First-principles data

Ti3Cu2Al in P4/mmm
functional: HSE06
mean density of states in a window of roughly ±0.2 eV centred on E_F: 0.745 states/eV per atom

CrB-type YSi, uniaxially strained by -4.5% along [010]
functional: LDA
mean density of states in a window of roughly ±0.2 eV centred on E_F: 0.514 states/eV per atom
avg. Fermi velocity v_F: 4.418 10⁵ m/s
strain energy: 31.25 meV/atom
axial stress under uniaxial loading (tensile positive): -11.13 GPa